{"compound": "carbon interstitial at the 40.5° asymmetric Σ23 grain boundary (5 -14 3)/(-5 -13 6) in body-centered cubic molybdenum", "system": "site at rank 34 of 82 in descending stability according to a machine-learned interatomic potential, solute atoms per area 0.66 nm⁻²", "method": "r²SCAN", "smallest distance between an carbon atom and any molybdenum atom [Å]": 2.01, "net atomic charge of the C solute from Bader analysis [e]": -1.57, "C solute Voronoi volume [Å^3]": 9.8}